First-principles data

Crystal & Symmetry & Case & Theory & Result \\
\hline
beryllium magnesium zinc sulfide BeMgZn2S4 & P-42m & -1.5% biaxial strain in the (100) plane, other dimensions held & r2SCAN & strain energy 4.580 meV/atom; direction-averaged in-plane stress σip (positive for tension) -2.674 GPa \\
Au2ZnSiSe2S2 & C2 & - & PBEsol & softest optical mode frequency at q = 0 (negative if unstable) -29.54 cm⁻¹ \\
vanadium niobium carbide V4NbC4 & I4/m & - & GFN1-xTB (tight binding) & volume 9.3 Å³ per atom \\
CuHg2GaTeS3 & P1 & - & HISS+SOC & calculated electronic band gap 1.29 eV \\